First-principles data

formula & system & method & mean length of the stretching bonds [Å] \\
\hline
α-cristobalite SiO2(101) surface with 4.9 single silanol groups per nm² & band of the Si-O stretch of O bonded to Hf and Si (mixed with the Hf-O stretch of O bonded to Hf and Si; one mode per cell) at the reacting site before the step O-HfI3* + H → O-HfI2* + HI (earlier: HfI4 binds at O-H and loses I as HI), 1.6 nm² cell & rev-vdW-DF2 & 1.633 \\